According to LDA, a neutral O vacancy (site 2 of 2) in MgZnO2 (Pmc21) (32-atom cell, from the pure elements) (remark: doubtful: it includes the strain energy of another functional's geometry) has an E_form of 5.63 eV. According to vdW-DF3-opt1, the Se_Te^0 defect (site 1 of 2) in ordered ZnS0.375Se0.375Te0.25 (P3m1, #156) (48-atom supercell, referenced to the pure elements) (remark: doubtful: it includes the strain energy of another functional's geometry) has an E_form of -0.79 eV. At the r²SCAN level, the Va_O^0 defect (4-fold site) in CdVO3 (Pnma, #62) (40-atom supercell, referenced to the pure elements) shows an E_form of 4.08 eV. According to r²SCAN, the Va_Ti^0 defect (next to 8 Ti) in Ti3In (Fm-3m, #225) (32-atom cell, Ti-rich growth conditions) has an E_form of 1.28 eV. According to r²SCAN+D3(BJ), a neutral Te-on-Br antisite in Sr2TeBr2 (R-3m) (35-atom cell, from the pure elements) has an E_form of 3.14 eV. According to r²SCAN, a neutral Ga vacancy (site 2 of 2) in Sc3InGa2N6 (Amm2) (24-atom cell, from the pure elements) has an E_form of 5.10 eV. According to LDA, the Cu_P^0 defect (5-fold site) in copper diphosphide (P21/c, #14) (24-atom cell, Cu-rich growth conditions) has an E_form of 1.92 eV. According to HSE, a neutral In interstitial in In2Ga2PAs3 (Fmm2) (32-atom cell, from the pure elements) (remark: doubtful: it includes the strain energy of another functional's geometry) has an E_form of 4.08 eV. At the r²SCAN level, the Va_Rh^0 defect in RhPd3Ge4 (Pm, #6) (32-atom supercell, referenced to the pure elements) shows an E_form of 1.94 eV. According to r²SCAN, the Va_Ca^0 defect (7-fold site) in Ca4Ga2Al (R-3m, #166) (28-atom supercell, referenced to the pure elements) has an E_form of 1.01 eV. At the GGA-PBEsol level, a neutral He interstitial in La6AsP2Se3 (C2/m) (36-atom cell, from the pure elements) shows an E_form of 1.25 eV. At the r²SCAN+D3(BJ) level, the Se_Te^0 defect (site 6 of 8) in Bi4Sb2SeTe8 (P3m1, #156) (45-atom supercell, referenced to the pure elements) shows an E_form of -0.21 eV. At the r²SCAN level, the N_i^0 defect in ZrCoGa2 (Cmcm, #63) (32-atom supercell, referenced to the pure elements) shows an E_form of 0.20 eV. At the LDA level, the Va_Pt^0 defect (site 5 of 5) in Pt7Cu5 (Pmm2, #25) (36-atom cell, Cu-rich growth conditions) (remark: doubtful: it includes the strain energy of another functional's geometry) shows an E_form of 2.02 eV. According to r²SCAN, the Va_Al^0 defect (next to 5 Al, 4 Cu and 2 Ru) in RuCu4Al5 (Cm, #8) (30-atom supercell, referenced to the pure elements) has an E_form of 2.42 eV. According to r²SCAN+SOC, the Pt_Al^0 defect (next to 8 Rh) in Rh3PtAl4 (P4/mmm, #123) (32-atom supercell, referenced to the pure elements) has an E_form of 2.73 eV. At the GGA-PBEsol level, the Va_Cu^0 defect in Ba2CuSn3 (Fmmm, #69) (24-atom supercell, referenced to the pure elements) shows an E_form of 0.42 eV. At the LDA level, the Va_Ni^0 defect in V2FeNiSn2 (I-42d, #122) (24-atom supercell, referenced to the pure elements) (remark: doubtful: it includes the strain energy of another functional's geometry) shows an E_form of 2.03 eV. At the HSE level, the Va_Ge^0 defect (site 5 of 8) in ordered Ge0.8Si0.2 (Cm, #8) (50-atom cell, Ge-rich growth conditions) (remark: doubtful: it includes the strain energy of another functional's geometry) shows an E_form of 3.59 eV. At the TM level, the Va_Ba^0 defect (site 1 of 3) in LiBa5Nb4O15 (R-3m, #166) (25-atom supercell, referenced to the pure elements) (remark: doubtful: it includes the strain energy of another functional's geometry) shows an E_form of 6.92 eV. According to rMS-RPBEl, the Va_Zn^0 defect (next to 2 Au, 8 Ni and 2 Zn) in Ni6AuZn5 (P2/m, #10) (24-atom supercell, referenced to the pure elements) (remark: doubtful: it includes the strain energy of another functional's geometry) has an E_form of 2.25 eV. According to r²SCAN+SOC, the Ca_Pd^0 defect in Ca2Pd3Si (R-3m, #166) (24-atom supercell, referenced to the pure elements) (remark: doubtful: it includes the strain energy of another functional's geometry) has an E_form of 2.63 eV. According to GGA-PBEsol, a neutral Mg vacancy (14-fold site) in Mg4Ag3Ge (R-3m) (32-atom cell, from the pure elements) has an E_form of 1.30 eV. According to PET-MAD-S 1.6 (machine-learned potential), the B_i^0 defect in Ta2CN (P-6m2, #187) (32-atom supercell, referenced to the pure elements) has an E_form of -1.61 eV.